| Crystal | Symmetry | System | Functional | Computed VBM–CBM gap [eV] |
|---|---|---|---|---|
| Zr2SiGe3 | C2 | on the lattice of Ti2SiGe3 | AM05 | 0.00 |
| LaAuO2 | Pnnm | +0.5% biaxial strain in the (010) plane | DFT (r2SCAN) | 2.66 |
| CsNaOsO4 | I-4 | -1% uniaxial strain along [001] | GLLB-SC | 2.20 |
| LaYSn2Sb2O12 | P31m | +2.25% biaxial strain in the (0001) plane | hybrid DFT (HSE06) | 3.19 |